Simulation summary

PBEsol ΔSCF on r²SCAN+rVV10 geometries gives a Si atom (bonded to 3 C and Cl) of intact adsorbed SiMe3Cl on a-HfO2 (6.7 F/nm²) (adsorption density 0.84 nm⁻²) (remark: its lab check passed, but had no case like this; one small patch, and a learned potential made the glass; the surface is metastable, as it has a lower form) a Si 2p3/2 binding energy (referenced to the vacuum level of the adsorbate-free surface, calibrated to one measured line) of 107.12 eV.
HSE06 ΔSCF on r²SCAN+rVV10 geometries predicts that a surface Si atom (bonded to H and 3 Si; 0.2 Å below the adsorbate-free surface's top heavy atom) beside reacted SiH2(NHtBu)2 (split into C8H21N2Si (on Si) and H (on Si)) on bare (100)-oriented silicon surface with asymmetric dimers in a primitive (2×2) pattern (adsorption density 0.42 nm⁻²) (remark: its lab check passed, but had no case like this; other products may be lower) has a Si 2p3/2 binding energy (referenced to the vacuum level of the adsorbate-free surface, calibrated to one measured line) of 104.12 eV and a Si 2p3/2 relative binding energy (substrate line set to zero) of -0.17 eV.